Simulation summary

## amorphous SiO2 with 4.1 OH per nm², reacted CH2 (turned into CH3 (with H from the slab, on O)), coverage 0.69 per nm²
r2SCAN on r2SCAN+rVV10 geometries results
remark: one small patch, and a learned potential made the glass; the surface is metastable, as it has a lower form; other products may be lower
shift of the vacuum level by the adsorbate (relative to the adsorbate-free surface): -0.03 eV

## amorphous Al2O3 with 7.2 OH per nm², intact adsorbed pyrrole, coverage 0.90 per nm²
r2SCAN on r2SCAN+rVV10 geometries results
remark: one small patch, and a learned potential made the glass; the surface is metastable, as it has a lower form; a bond of the surface opens
shift of the vacuum level by the adsorbate (relative to the adsorbate-free surface): 0.07 eV